First-principles data

Calculations on RhPt₂Zn₄ (I4/mmm) with r2SCAN yield a field gradient Vzz (Rh) of 4.63 ×10²¹ V/m², a field gradient's asymmetry (Rh) of 0.00, a field gradient Vzz (Zn) of 8.12 ×10²¹ V/m², a field gradient's asymmetry (Zn) of 0.27, a quadrupole coupling size (Zn) of 24.0 MHz and a highest NQR line (Zn) of 7.09 MHz.

Calculations on Y4ZnSn3 (Pmm2) with r2SCAN yield a mean Bader basin volume (Y) of 18.4 Å³, a mean Bader basin volume (Zn) of 29.5 Å³ and a mean Bader basin volume (Sn) of 37.1 Å³.

With r2SCAN, we obtain for Hf3CuZn3 (Imm2) a states at the Fermi level per eV per atom of its element (Hf 5d) of 1.33, a states at the Fermi level per eV per atom of its element (Cu 3d) of 0.18 and a states at the Fermi level per eV per atom of its element (Zn 3d) of 0.025.

With r2SCAN+rVV10, we obtain for C16H17AlBrNS (P-1) a mean electron effective mass of 5.20 electron masses.

With r2SCAN, we obtain for HfRhSn (P6̄2m) an electrons per atom (filled shells, Hf 5d) of 2.9, a band centre from the Fermi level (filled shells, Hf 5d) of -2.97 eV, an electrons per atom (filled shells, Rh 4d) of 8.4, a band centre from the Fermi level (filled shells, Rh 4d) of -3.24 eV, an electrons per atom (filled shells, Sn 5s) of 1.3 and a band centre from the Fermi level (filled shells, Sn 5s) of -8.75 eV.

Calculations on La₂Sc₂Ge₂C (I4/mmm) with r2SCAN yield a volume of 23 Å³ per atom.

Calculations on Ba₂CuMgV₂F₁₄ (C2/c) with HSE06 yield a sizes of the largest moments within atomic spheres (V) of 1.51 μB and a sizes of the largest moments within atomic spheres (Cu) of 0.82 μB.

With r2SCAN, we obtain for ordered Ge₀.₅Si₀.₅ (P3̄m1) an energy above hull of 27 meV/atom, a cohesive energy of 4.25 eV/atom and a density of 3.91 g/cm³.

Calculations on Sc₃Cu₃Ge₂Si (P6̄2m) with r2SCAN yield a field gradient Vzz (Si) of 0.26 ×10²¹ V/m² and a field gradient's asymmetry (Si) of 0.00.

With r2SCAN, we obtain for Sc₂HfCo (Pnma) a colour CIELAB (L*) of 78, a colour CIELAB (a*) of 1, a colour CIELAB (b*) of 1 and a colour CIELAB (C*) of 2.

With r2SCAN, we obtain for SrCaZn2 (Fm-3m) a mean Bader charge (Sr) of 1.23 e, a mean Bader charge (Ca) of 1.29 e and a mean Bader charge (Zn) of -1.26 e.

With r2SCAN, we obtain for Ag₅Au₂Ga₂ (C2/m) a mean interband ε2 from 800 to 2500 nm of 37.

With r2SCAN, we obtain for AgPS (Pnma) a mean Bader charge (Ag) of 0.38 e, a mean Bader charge (P) of 0.37 e and a mean Bader charge (S) of -0.75 e.

With r2SCAN, we obtain for RbGdO₂ (R3̄m) a shear modulus of 47.8 GPa, a Young's modulus of 120 GPa, a Poisson ratio of 0.26, a density of 6.44 g/cm³, a hydrostatic bulk modulus of 82.3 GPa and a universal anisotropy index of 0.74.

Calculations on DyPtP (P-6m2) with r2SCAN (remark: metallic, and in good metals electrons carry most of the heat) yield a bulk over shear modulus of 2.65, a longitudinal sound speed of 4.30 km/s, a transverse sound speed of 2.16 km/s, a mean sound speed of 2.42 km/s, a Debye temperature of 270 K and a minimum lattice thermal conductivity of 0.68 W/(m K).

With r2SCAN+rVV10, we obtain for TlHoGeCl₆ (P312) a volume of 30 Å³ per atom.

With r2SCAN, we obtain for Ba₇Hf(BO₃)₆ (R3̄) a bulk over shear modulus of 1.96, a longitudinal sound speed of 4.42 km/s, a transverse sound speed of 2.44 km/s, a mean sound speed of 2.72 km/s, a Debye temperature of 328 K and a minimum lattice thermal conductivity of 0.85 W/(m K).

Calculations on AmAgZnP₂ (P3m1) with r2SCAN yield a states at the Fermi level per eV per atom of its element (Am 6d) of 0.20, a states at the Fermi level per eV per atom of its element (Am 5f) of 1.31, a states at the Fermi level per eV per atom of its element (Ag 4d) of 0.11, a states at the Fermi level per eV per atom of its element (Zn 3d) of 0.008 and a states at the Fermi level per eV per atom of its element (P 3p) of 0.31.

With r2SCAN, we obtain for ordered InGa₀.₅Al₀.₅S₃ (C2/c) a mean electron effective mass of 0.47 electron masses.

Calculations on Ag₆SbAsS₆ (R3) with r2SCAN yield a distance to the next valence band of 1.10 eV.

Calculations on Eu(NO₃)₃ (P2₁/c) with HSE06 yield a theoretical band gap of 2.8 eV.

Calculations on KLaTeS (R3m) with HSE06 yield a theoretical band gap of 2.3 eV.

With r2SCAN+rVV10, we obtain for C5H6N4 (P-1) an energy above hull of 177 meV/atom, a cohesive energy of 4.82 eV/atom and a density of 1.51 g/cm³.

Calculations on ScCuP2 (Fmm2) with r2SCAN yield a mean interband ε2 from 800 to 2500 nm of 18.